Calculated properties

Crystal, Symmetry, Theory, Mean interband ε2 from 800 to 2500 nm
Zr-Co-Ru compound Zr₃Co₂Ru, P4/mmm, r2SCAN meta-GGA, 23
barium terbium cobalt oxide (Ba₂Tb₂Co₄O₁₁), P2, r2SCAN+U, 4.3
hafnium manganese silicide (HfMn₂Si₂), I4/mmm, r2SCAN meta-GGA, 28
Zr-Pd-Al compound ZrPdAl₂, P4/mmm, r2SCAN meta-GGA, 30
La4ScTe5, I4/mmm, r2SCAN+rVV10, 12
Ir-Pd-Ga compound IrPdGa₂, P4/mmm, r2SCAN meta-GGA, 14
Ca3Al3P, P21/m, r2SCAN meta-GGA, 13
LaZnSi, I-4m2, r2SCAN meta-GGA, 21
BiRh2Se2, P21/m, r2SCAN meta-GGA, 29
kappa-phase Zr₉Mo₄O₃, -, r2SCAN meta-GGA, 45
Sc₆SnAs₂Te₃, C2/m, r2SCAN meta-GGA, 10
Y-Bi compound Y₂Bi, P4/nmm, r2SCAN+rVV10, 18